DFT results

In2Ga3BAs6 (space group Pm, no. 6) by PET-OMAD-S (machine-learned potential) (remark: doubtful: the cell and its end members may not have kept one structure) -> mixing energy relative to In5BAs6 and Ga5BAs6 in the Pm structure 16.75 meV per atom